DFT results

crystal & symmetry & theory & mean imaginary dielectric constant ε₂ due to interband transitions at wavelengths of 800 to 2500 nm \\
\hline
Ca3Ir2As3 & Cmcm & DFT-r2SCAN & 22 \\
TaNiAs2 & Pnma, No. 62 & DFT-r2SCAN & 37 \\
W2RhPt & Cmmm, No. 65 & DFT-r2SCAN & 35 \\
YHfPd6 & P4/mmm, No. 123 & DFT-r2SCAN & 4.2 \\
La2Al3Si2 & C2/m, No. 12 & DFT-r2SCAN & 38 \\
SrLa5As6 & C2/m & r²SCAN+rVV10 & 7.5 \\
Sc2RhGeSi & C2/m & DFT-r2SCAN & 26 \\
RhIr2Ga4 & I4/mmm, No. 139 & DFT-r2SCAN & 40 \\
Sn3SeS3 & Cmcm, No. 63 & r²SCAN+rVV10 & 9.9 \\
ScHf2Zn & I4/mmm, No. 139 & DFT-r2SCAN & 42 \\
CrAl & P4/nmm & DFT-r2SCAN & 14 \\
Mg2InBi2 & P2_1/m, No. 11 & r²SCAN+rVV10 & 21 \\
BaRhCu2 & R3m, No. 160 & DFT-r2SCAN & 17 \\
CoRhP & P4/nmm, No. 129 & DFT-r2SCAN & 24 \\
Y3AuAl3Sn2 & P-62m & DFT-r2SCAN & 26 \\
AgCuGe2Te4 & Fmm2, No. 42 & r²SCAN+rVV10 & 7.1 \\
Co3AuSi6 & R-3m, No. 166 & DFT-r2SCAN & 21 \\
Ba2SrAg3O6 & P4/mmm & DFT-r2SCAN & 3.8 \\
Nb4InC2Sb & P-6m2, No. 187 & DFT-r2SCAN & 41 \\
Cr2Pt8P & P4/mmm, No. 123 & DFT-r2SCAN & 44 \\
YSc2Zn & Immm, No. 71 & DFT-r2SCAN & 31 \\
Ca2AgSb2 & C2/m, No. 12 & r²SCAN+rVV10 & 17 \\
BaAu2Si2 & I4/mmm, No. 139 & DFT-r2SCAN & 15 \\
CaLa2Sn9 & P4/mmm, No. 123 & DFT-r2SCAN & 58 \\
BaSrAgGe3 & Fmmm & DFT-r2SCAN & 16 \\
ordered ScRh2In0.5Ga0.5 & P4/mmm, No. 123 & DFT-r2SCAN & 39 \\
ordered Au2Ga0.5Al0.5 & P2_1/c, No. 14 & DFT-r2SCAN & 36 \\
SrMg2RhZn & P4/mmm, No. 123 & DFT-r2SCAN & 7.7 \\
BaSr3Au & Pm-3m, No. 221 & DFT-r2SCAN & 27 \\
Rh2IrZn & Cm, No. 8 & DFT-r2SCAN & 77 \\
Zr2O & P-3m1, No. 164 & DFT-r2SCAN & 20 \\
BaRhZn2Ga & P4/mmm, No. 123 & DFT-r2SCAN & 7.0 \\